compound, case, method, remark, a_iso(¹⁷O) [MHz], anisotropic ¹⁷O hyperfine coupling constant b (A∥ = a + 2b) [MHz]
m-hafnium oxide, "defect pair of Sn on the Hf site and an O interstitial, charge -1, spin 1/2, about C1 symmetry, nucleus: O with 3 Hf at 2.04 to 2.14 Å, 2.5 Å from the atom with the most spin", r2SCAN on HSE06 geometries, this charge is never the stable one; in a test radical the isotropic part was over 25% off the all-electron value, -10.9, -7.30